| Crystal | Space group | System | Method | Remark | ΔE_sub [eV] |
|---|---|---|---|---|---|
| D022 VPt3 | I4/mmm | Cu substituting for Pt (site 2 of 2), 1 in 24 | SevenNet-0 (machine-learned potential) | - | 0.45 |
| YMn2B2 | I4/mmm | C substituting for B, 1 in 10 | HSE | doubtful: the cell isn't fully relaxed | -1.30 |
| Cd₂GeAs₄ | Pnma | substitutional Cu on the Ge site, 1 of 4 replaced | BEEF-vdW | doubtful: it includes the strain energy of another functional's geometry | 1.43 |
| Ni4Ag3In3 | P-3m1 | Ga substituting for In (11-fold site), 1 in 9 | PET-OMAD-S (machine-learned potential) | - | -0.09 |
| CaMgP | I4/mmm | Pb substituting for Mg, 1 in 10 | HSE | doubtful: it includes the strain energy of another functional's geometry | 1.57 |
| V₄InC₂As | P6̄m2 | substitutional Ti on the vanadium site (site 2 of 2), 1 of 16 replaced | r²SCAN+rVV10 | - | -0.75 |
| Na3MoCl6 | P-31c | V substituting for Mo, 1 in 4 | LDA | doubtful: it includes the strain energy of another functional's geometry | -1.71 |
| CV₂ | P3̄m1 | substitutional Y on the vanadium site, 1 of 18 replaced | GGA-PBEsol | - | 2.85 |
| RbCuC₂ | P4₂/mmc | substitutional B on the C site, 1 of 16 replaced | vdW-DF2 | doubtful: it includes the strain energy of another functional's geometry | 1.93 |
| Mg₅Sc₃ | Cmmm | substitutional Ta on the Sc site (14-fold site), 1 of 12 replaced | r²SCAN+rVV10 | doubtful: it includes the strain energy of another functional's geometry | 1.78 |
| dimagnesium tricarbide | Pnnm | substitutional Zn on the C site (2-fold site), 1 of 24 replaced | N12 | - | 4.96 |
| TaIr4Al5 | P4/mmm | In substituting for Al (site 2 of 3), 1 in 20 | GGA-PBEsol | - | 1.59 |